formula  symmetry  system  method  result  lab value
monoclinic CaTa2O6  No. 12  -  DFT-r2SCAN  average electron effective mass 1.22 m_0  -
rhombohedral LaNi2In  No. 166  -  DFT-HSE06  formation energy from the elements -0.41 eV/atom  -
trigonal Ti2SSe2Te  No. 156  on the lattice of Hf2SSe2Te  r²SCAN+D3(BJ)  ⟨d_NN⟩ 2.588 Å; mean distance between the titanium site and the 6 closest atoms 2.623 Å  -
hexagonal Pt2Ge  No. 194  -  RPA@r²SCAN  formation energy from the elements -0.21 eV/atom  -
Ba2NiLi  R3m  -  DFT-HSE06  V/N 37.7 Å3/atom  -
ε-Fe3N  -  -  DFT-HSE06  computed E_gap 0.00 eV  -
monoclinic Mg2AuInSe4  No. 8  -  WC  V/N 26.9 Å3/atom  -
D022 NbAl3  I4/mmm  -2.4% biaxial strain in the (110) plane  DFT (LDA)  computed E_gap 0.00 eV  unstrained NbAl3 (tI8 (Al3Ti type), I4/mmm): band gap 0 eV (a metal, no gap)
Ba2Zn3CdO6  C2  -  GW (G₀W₀@PBEsol)  computed minimum direct band gap 2.345 eV  -
Ta3Mo2Rh  P4/mmm  -  PET-OMAD-S (machine-learned potential)  G_VRH 74.11 GPa; modulus of elasticity (Hill average) 200.3 GPa; elastic stiffness constant C11 332.4 GPa; elastic stiffness constant C12 194.0 GPa; elastic stiffness constant C13 148.9 GPa; elastic stiffness constant C33 373.8 GPa  -
L12 TiPt3  -  +2% uniaxial strain along [111], other dimensions held  WC  mean density of states in a window of roughly ±0.2 eV centred on E_F 0.448 states/eV per atom; average electron speed at the Fermi level 2.441 10⁵ m/s  -
rhombohedral Ca2Pd3Au  No. 166  -  DFT-PBEsol  lowest Γ-point phonon frequency excluding acoustic modes (imaginary reported as negative) 57.18 cm-1  -
tetragonal AlB4N5  No. 82  at 2 GPa  rSCAN  computed minimum direct band gap 5.271 eV  -
orthorhombic GaAlPSb  No. 25  -  TM  V/N 24.0 Å3/atom  -
orthorhombic SnPbSi2O8  No. 65  -  DFT-r2SCAN  formation energy from the elements -1.96 eV/atom  -
tetragonal IrRhSn4  No. 123  -  DFT-r2SCAN  V/N 21.4 Å3/atom  -